Calculations on the gas-phase dissociative ionization e⁻ + Nb(NtBu)Br3 → Nb(NtBu)Br2⁺ + Br + 2 e⁻ with ωB97M-V//ωB97X-D3(BJ) (remark: not checked against measurements) yield a minimum energy thermochemically required for the reaction at 0 K of 11.35 eV.
Calculations on a 4-atom Co cluster on Ir(111) (lowest heaped or upright form) with r²SCAN+rVV10 yield a closest Co···Co contact within the cluster of 2.29 Å, a d_min to surface Ir of 2.46 Å, an overall charge state of the cluster from Bader charge analysis of 1.07 e, a net Hirshfeld spin moment of the cluster of 8.7 μB and an E_adh, frozen free-cluster reference (positive = bound) of 9.32 eV.
With r²SCAN ΔSCF, we obtain for an In atom (with a share of the trapped electrons; neighbours O at 2.18, 2.32 and 2.46 Å; nearest metal Zn at 3.08 Å; 2.35 Å from the defect) at an O vacancy holding two H (charge 0; as one H on metal and a hydroxyl; the missing O was bonded to 3 In; nearest metals In at 2.0 Å, In at 2.1 Å, In at 2.3 Å, Zn at 3.0 Å and Zn at 3.2 Å) in non-crystalline InGaZnO4 (remark: not checked against measurements; a learned potential made the glass; it may ionize in a larger cell; includes a lasting rearrangement of the glass) an In 3d core-level binding energy shift relative to the In average in the defect-free film of -0.89 eV.
Calculations on thermal ALD cycle [RhCl(PF3)2]2/purge/N2H4/purge for Rh growth on Rh(211) (doses: 10 Pa for 2 s then 100 Pa for 10 s, with 5 s purges) with a mean-field microkinetic model on optB88-vdW//rev-vdW-DF2 (worse than guessing on published processes) (remark: this model missed its lab check; every site acts as a step edge in the model; self-limited growth) yield a net growth per cycle of rhodium at a deposition temperature of 200 °C of 4.3 atoms/nm² and a net growth per cycle of rhodium at a deposition temperature of 300 °C of 6.2 atoms/nm².
With RPBE-D3//r²SCAN+rVV10, we obtain for NH2 on amorphous HfO2 (6.7 F per nm²) (coverage 0.84 × 10¹⁴ cm⁻², molecular state) (remark: not checked against measurements; one small patch, and a learned potential made the glass; the surface is metastable, as it has a lower form; a bond of the surface opens) an adsorption energy (negative if bound) of -1.15 eV.
With scalar-relativistic r²SCAN, we obtain for an isolated system of one neutral calcium atom and one neutral iridium atom (lowest electronic state found, relative to the separated-atom limit) (remark: not checked against measurements) a pair potential V(r) at r = 0.3 Å of 8766.5 eV, a pair potential V(r) at r = 0.35 Å of 5875.0 eV, a pair potential V(r) at r = 0.4 Å of 4042.0 eV, a pair potential V(r) at r = 0.45 Å of 2842.0 eV, a pair potential V(r) at r = 0.5 Å of 2048.7 eV and a pair potential V(r) at r = 0.6 Å of 1135.9 eV.
Calculations on anatase TiO2 with 1 Al for Ti and 1 Sb for Ti in 16 formula units (lowest arrangement found, stress-free, space group Pmm2) with PBEsol (remark: not checked against measurements) yield a lowest zone-centre optical mode frequency (48-atom cell, LO–TO splitting neglected) of 68 cm⁻¹ and a maximum zone-center optical frequency ω_max for the 48-atom cell excluding LO-TO splitting of 813 cm⁻¹.
Calculations on bis(2,4-dimethylpentadienyl)ruthenium adsorbed on clean Ru(0001) surface (1.01 nm² of surface per supercell) with transition-state theory on rev-vdW-DF2//r²SCAN+rVV10 (remark: this method missed its lab check on desorption; crowded by its periodic images; the adsorbed molecule has a nearly broken bond) yield an Arrhenius Ea for molecular desorption at 250 °C of 3.23 eV, a base-10 logarithm of the rate constant for desorption of the intact molecule in s⁻¹ at 150 °C of -18.8, a base-10 logarithm of the rate constant for desorption of the intact molecule in s⁻¹ at 250 °C of -11.4, a base-10 logarithm of the rate constant for desorption of the intact molecule in s⁻¹ at 350 °C of -6.5 and a base-10 logarithm of the rate constant for desorption of the intact molecule in s⁻¹ at 450 °C of -2.9.
With transition-state theory on rev-vdW-DF2//r²SCAN+rVV10, we obtain for H2O adsorbed on a full inhibitor layer of acetylacetone (enol) (bound by Hacac → C5H7O2* + ½ H2; 3.4 per nm²) on bare TiN(100) (1.78 nm² cell, gas at 10 Pa) (remark: r2SCAN+rVV10 missed its lab check on layers' densities and losses) a lg θeq for molecular adsorption at 250 °C, with no reactions considered of -3.5.
Calculations on a threefold-coordinated Ge atom with three Ge neighbors close to the interface of Ge(001) with nitrided GeO2 (0.9 Å into the Ge from interface 1, total charge 0, reaction: Ge• + H2 → Ge-H + H) with r²SCAN+rVV10 (remark: one path at one site in one model; the released atom ends up bonded, not free; an end point may not be fully relaxed; not checked against measurements) yield an energy of the initial state with respect to the neutral dangling bond plus free H2 of 0.15 eV and a ΔE(∞), reactants and products each at infinite separation of 1.60 eV.
Calculations on the reaction Si-O + HF → Si-F + H-O of one molecule with one Si-O bond in glassy Si2N2O (selected typical bond: 1.64 Å, target Si coordination: 1 O and 3 N, leaving O coordination: 2 Si, bond angle at that O: 114°, reported for the transition state) with r²SCAN+rVV10 (remark: a learned potential made the glass; the attacked bond doesn't fully break) yield a partial-Hessian imaginary frequency (remaining host atoms fixed) of 430 cm⁻¹, a Si–O distance for the scissile bond (attacked to departing atom) of 1.82 Å, a separation between the Si under attack and the incoming molecule's F of 1.91 Å, a F(molecule)–H(transferred) distance of 1.37 Å and a distance between the leaving-group oxygen and the transferring hydrogen of 1.06 Å.
Calculations on magnesium substituting for silicon complexed with silicon on the nitrogen site in beta-Si3N4 (charge +3, C1 but nearly Cs symmetry, atom: the defect's Si, with 4 N as neighbours) with r2SCAN (remark: may depend on the cell's size and k-points) yield a largest principal self-force constant with all other atoms frozen of 51.2 eV/Å², an on-site force constant along the intermediate principal axis (all other atoms fixed) of 35.8 eV/Å² and an on-site force constant along the softest direction (all other atoms fixed) of 19.7 eV/Å².
With B3LYP-D4/C-PCM, we obtain for the third transition state in the aqueous cleavage of the Si-O bond of SiF3-OPO(OH)2 (a cluster model of phosphosilicate glass) by HF with H3O⁺ (3 further explicit waters, etchant at 1 mol/L, its parts already together, associative path; at this point: Si-O breaks) a Si–O(leaving group) distance of 3.062 Å and an imaginary frequency (absolute value) of 51 cm⁻¹.
With PBEsol, we obtain for tantalum and nitrogen co-doped monoclinic ZrO2 (P21/c) with cation-site and anion-site dopant fractions of 6.25% and 3.12% respectively (fully relaxed, single Zr30Ta2O62N2 SQS) an εr^S (static, mean) of 21.2, a lowest principal clamped static permittivity ε^S of 17.1, an intermediate principal static dielectric constant at constant strain of 22.6 and a largest eigenvalue of the static dielectric tensor at fixed strain of 23.9.
Calculations on fluorinated rutile SnO2(110), with 4.7 terminal F and 4.7 bridging F per nm², after adsorbing 1.6 HF per nm² (1.29 nm² cell) with r²SCAN+rVV10 (remark: sensitive to the slab's thickness) yield a mean Bader charge of added H bonded to 1 F of 0.75 e and an average H–F distance for added H with 1 bonded F neighbours of 0.940 Å.
With B2GP-PLYP-D3(BJ)//ωB97X-D3(BJ), we obtain for the gas-phase dissociative ionization e⁻ + SiCl2(NMe2)2 → SiCl(NMe2)2⁺ + Cl + 2 e⁻ (remark: not checked against measurements) a minimum energy thermochemically required for the reaction at 0 K of 10.58 eV.
With transition-state theory on rev-vdW-DF2//r²SCAN+rVV10, we obtain for the reaction HfCp(NMe2)3 → Hf(C5H5)(NMe2)2* + NMe2* (HfCp(NMe2)3 = (cyclopentadienyl)tris(dimethylamido)hafnium) at a full inhibitor layer of methanethiol (bound by MeSH → CH3S* + ½ H2; 8.1 per nm²) on clean W(110) surface (in-plane cell area 1.48 nm², pressure of the gas 10 Pa) (remark: not checked against measurements; a surface atom is drawn up, over an unknown barrier; from a constrained structure, not a true saddle; the final products' energy is unknown; with estimated vibrations) a log10(net TOF / s⁻¹) at 150 °C, without competing reactions of -68.1, a log10(net TOF / s⁻¹) at 250 °C, without competing reactions of -56.4 and a log10(net TOF / s⁻¹) at 350 °C, without competing reactions of -48.5.
Calculations on AlCl3 adsorbed on Cu(100), with half a layer of Cl in fourfold hollows (c(2×2)) (coverage 0.99 × 10¹⁴ cm⁻², molecular state) with r²SCAN+rVV10 yield a net Bader charge of the adsorbate of 0.01 e and a Δφ upon adsorption of 1.00 eV.
Calculations on a hafnium–oxygen divacancy in HfZrO4 (space group No. 7) (polar orthorhombic phase, Hf and Zr in alternate (001) planes, charge -1, spin 1/2, on the O site with 2 Hf and 1 Zr at a mean 2.11 Å, about C1 symmetry, nucleus: Hf with 7 O at 2.06 to 2.25 Å, 3.82 Å from the atom with the most spin) with HSE06 (remark: this charge is never the stable one) yield a N↑ − N↓ in the atom's Voronoi cell of 0.003 electrons and an atomic d spin population ρd (PAW sphere) of 0.002 electrons.
With transition-state theory with Eckart tunneling on CCSD(T)//ωB97X-D3(BJ), we obtain for the gas-phase addition MoO2Br2 + NH3 → MoO(NH2)(OH)Br2 (remark: not checked against measurements; may be far slower at low pressure; its basis overbinds saddles with such heavy atoms, so the barrier is probably too low) a log₁₀[k∞(100 °C)/(cm³ molec⁻¹ s⁻¹)] of -28.5, a log₁₀[k∞(200 °C)/(cm³ molec⁻¹ s⁻¹)] of -25.4, a log₁₀[k∞(300 °C)/(cm³ molec⁻¹ s⁻¹)] of -23.3 and a log₁₀[k∞(400 °C)/(cm³ molec⁻¹ s⁻¹)] of -21.8.
With TASK on r²SCAN+rVV10 geometries, we obtain for the TiN/o-ZrO2/TiN stack in short circuit ((001)-oriented Pca2_1 film, Ti-terminated (111) electrodes) (8 cation monolayers, rocksalt TiN epitaxially strained to the ferroelectric, atomically sharp interfaces, monodomain, P referenced to the Fm-3m fluorite phase) (remark: the same calculation in r2SCAN+rVV10 missed its lab check; a band edge is near the Fermi level in r2SCAN+rVV10, so carriers may spill into the film; includes any change in the interface's bonding) a Φn(P away from electrode) − Φn(P toward electrode) of 0.85 eV.
Calculations on atomic Cl adsorbed on bare Ge(111), with adatoms and rest atoms (2×2) (coverage of 0.60 × 10¹⁴ cm⁻²) with rev-vdW-DF2//r²SCAN+rVV10 (remark: the same calculation in r2SCAN+rVV10 missed its lab check; the gap nearly closes, so it's sensitive to the cell and method) yield an adsorption energy (negative if bound) of -3.19 eV and an E_ads (vs. ½ Cl2) of -1.78 eV.
With HSE06 (partly with r²SCAN force constants) + T-matrix and Boltzmann transport, we obtain for Li on C's site in 4H-SiC (space group P63mc) (4H polytype, quasi-cubic (k) C site, charge +3, Li relaxed off the site, like an interstitial beside a vacancy, no free-carrier scattering, 1e20 defects/cm³) (remark: the same calculation in r2SCAN missed its lab check on dopants that give free carriers; from a small supercell, whose images affect the defect strongly) a mode-averaged phonon scattering rate at 2 THz due solely to defect-induced mass disorder of 0.0023 ns⁻¹, a mode-averaged phonon scattering rate at 3 THz due solely to defect-induced mass disorder of 0.011 ns⁻¹, a mode-averaged phonon scattering rate at 4 THz due solely to defect-induced mass disorder of 0.036 ns⁻¹, a mode-averaged phonon scattering rate at 6 THz due solely to defect-induced mass disorder of 0.19 ns⁻¹, a mode-averaged phonon scattering rate at 8 THz due solely to defect-induced mass disorder of 0.74 ns⁻¹ and a mode-averaged phonon scattering rate at 12 THz due solely to defect-induced mass disorder of 1.4 ns⁻¹.
Calculations on an O atom (bonded to 4 In; to 3 In without the defect; 3.21 Å from the defect) at an O vacancy holding one H (charge +1; as H on metal; the missing O was bonded to 3 In and 1 Ga; nearest metals In at 2.1 Å, In at 2.4 Å, In at 2.5 Å, Ga at 3.2 Å and Ga at 3.4 Å) in amorphous In-Ga oxide (In:Ga = 3:1) with r2SCAN (remark: such values missed their lab check; a learned potential made the glass; includes a lasting rearrangement of the glass) yield a C_Q (e²qQ/h) of ¹⁷O of -2.96 MHz and a quadrupolar asymmetry parameter ηQ of 0.68.